## Co$_{2}$N (dicobalt nitride) (Pbcn)
HSE03 results
density of states within about 0.4 eV of the Fermi level: 0.534 states/eV per atom

## Mo$_{3}$S$_{6}$Te$_{2}$Ti (P3m1), -1.6% equibiaxial strain in (0001)
rev-vdW-DF2 results
density of states within about 0.4 eV of the Fermi level: 0.270 states/eV per atom
energy relative to the unstrained cell: 7.381 meV/atom
mean in-plane stress, positive in tension: -3.715 GPa

## SrCa2Pt9 (R-3m)
OFR2 results
density of states within about 0.4 eV of the Fermi level: 0.566 states/eV per atom

## Cl$_{3}$FK$_{2}$V (Immm), NM calculation
DFT-PBEsol results
density of states within about 0.4 eV of the Fermi level: 0.819 states/eV per atom
energy relative to the ferromagnetic start: 1118 meV per V atom

## Al$_{6}$CoCu$_{4}$Fe (Amm2)
DFT-r2SCAN results
density of states within about 0.4 eV of the Fermi level: 0.403 states/eV per atom

## Gd$_{2}$Mn$_{4}$Sn$_{4}$Y (Immm)
DFT-r2SCAN results
remark: not the ground state
density of states within about 0.4 eV of the Fermi level: 0.663 states/eV per atom
spin polarisation near the Fermi level: -51.83 %
largest spin moment on one atom: 6.864 μB

## Se$_{6}$Te$_{2}$TiZr$_{3}$ (P3m1), 4.5 GPa
rev-vdW-DF2 results
density of states within about 0.4 eV of the Fermi level: 0.319 states/eV per atom

## Y4GeBiSe2 (Imma), at 1.5 GPa
DFT-PBEsol results
density of states within about 0.4 eV of the Fermi level: 0.286 states/eV per atom

## CoPt$_{2}$W (I4/mmm), alternating spin-up and spin-down (110) planes
SOGGA11 results
remark: doubtful: the average over energy may be far from the value at the Fermi level itself, and can even change the other way
density of states within about 0.4 eV of the Fermi level: 1.081 states/eV per atom

## Pt$_{3}$Se$_{6}$Te$_{2}$Ti (P3m1), constrained to the HfPt$_{3}$Se$_{6}$Te$_{2}$ lattice
SCAN+rVV10 results
density of states within about 0.4 eV of the Fermi level: 0.279 states/eV per atom
spin polarisation near the Fermi level: 18.70 %
largest spin moment on one atom: 0.177 μB

## C$_{2}$CdHf$_{3}$ (P6$_{3}$/mmc), +1.6% equibiaxial strain in (11$\bar{2}$0)
DFT-r2SCAN results
density of states within about 0.4 eV of the Fermi level: 0.331 states/eV per atom
energy relative to the unstrained cell: 7.813 meV/atom
mean in-plane stress, positive in tension: 4.783 GPa

## C$_{6}$Si$_{3}$Ti$_{2}$V (P3m1), 6 GPa
rSCAN results
density of states within about 0.4 eV of the Fermi level: 0.272 states/eV per atom

## AgRu2Al3In (Amm2), +2.4% biaxial strain in the (001) plane
DFT-HSE06 results
density of states within about 0.4 eV of the Fermi level: 0.219 states/eV per atom

## Ti9Al3C2N (P-3m1), -3.6% biaxial strain in the (10-10) plane, other dimensions held
DFT-PBEsol results
density of states within about 0.4 eV of the Fermi level: 0.675 states/eV per atom
energy relative to the unstrained cell: 48.80 meV/atom
mean in-plane stress, positive in tension: -16.73 GPa

## Hf3WS6Se2 (C2/m)
vdW-DF results
density of states within about 0.4 eV of the Fermi level: 0.352 states/eV per atom

## Nb2FeNi9 (P4/mmm)
DFT-HSE06 results
density of states within about 0.4 eV of the Fermi level: 0.482 states/eV per atom
spin polarisation near the Fermi level: 1.87 %
largest spin moment on one atom: 3.675 μB

## Al$_{8}$IrNi$_{2}$PtRh$_{4}$ (Imm2)
DFT-r2SCAN results
density of states within about 0.4 eV of the Fermi level: 0.437 states/eV per atom

## AsIn$_{3}$Sb$_{2}$ (P$\bar{3}$m1), ordering with P3m1 symmetry, 33% of pairs unlike
DFT-r2SCAN results
remark: doubtful: a label or description may not fit the structure that was computed
density of states within about 0.4 eV of the Fermi level: 0.505 states/eV per atom
energy relative to the P-3m1 order with 33% unlike pairs: -0.107 meV/atom

## TaMoS2Te2 (P3m1)
r2SCAN+rVV10 results
density of states within about 0.4 eV of the Fermi level: 0.484 states/eV per atom

## GePb$_{7}$Sn$_{8}$ (P$\bar{4}$), -2.4% equibiaxial strain in (110)
SCAN results
density of states within about 0.4 eV of the Fermi level: 0.185 states/eV per atom

## GdMg$_{2}$Ni$_{9}$ (R$\bar{3}$m)
DFT-PBEsol results
density of states within about 0.4 eV of the Fermi level: 1.071 states/eV per atom
largest spin moment on one atom: 6.808 μB

## PtBr2 (Pa-3)
DFT-PBEsol results
density of states within about 0.4 eV of the Fermi level: 0.489 states/eV per atom

## TiCo6Ge6 (P6/mmm), -2.25% uniaxial strain along [0001]
TPSS results
density of states within about 0.4 eV of the Fermi level: 0.682 states/eV per atom

## C$_{7}$Ta$_{6}$Zr (C2/m)
DFT-r2SCAN results
density of states within about 0.4 eV of the Fermi level: 0.282 states/eV per atom

## CrMn$_{6}$Mo$_{2}$Si$_{3}$ (C2/m)
DFT-r2SCAN results
density of states within about 0.4 eV of the Fermi level: 0.607 states/eV per atom

## Ba$_{3}$Ge$_{3}$Pb$_{2}$SbSr$_{3}$ (C2)
HSE12s+SOC results
density of states within about 0.4 eV of the Fermi level: 0.452 states/eV per atom

## AgAl$_{6}$Co$_{5}$ (Cmmm)
DFT-HSE06 results
density of states within about 0.4 eV of the Fermi level: 0.282 states/eV per atom
spin polarisation near the Fermi level: -18.31 %
largest spin moment on one atom: 1.347 μB

## UPt4B (P6/mmm), +0.5% biaxial strain in the (11-20) plane
DFT-PBEsol results
density of states within about 0.4 eV of the Fermi level: 1.421 states/eV per atom
spin polarisation near the Fermi level: 74.79 %
largest spin moment on one atom: 2.058 μB
energy relative to the unstrained cell: 0.718 meV/atom
mean in-plane stress, positive in tension: 1.680 GPa

## LaNOV (P4/mmm)
WC results
density of states within about 0.4 eV of the Fermi level: 0.517 states/eV per atom
largest spin moment on one atom: 2.576 μB

## Bi$_{2}$Ti (Pnma)
BEEF-vdW results
density of states within about 0.4 eV of the Fermi level: 0.677 states/eV per atom

## Mo (molybdenum) (I4/mmm)
HSEsol results
density of states within about 0.4 eV of the Fermi level: 0.615 states/eV per atom

## In2AlN2As (P3m1)
BEEF-vdW results
density of states within about 0.4 eV of the Fermi level: 0.262 states/eV per atom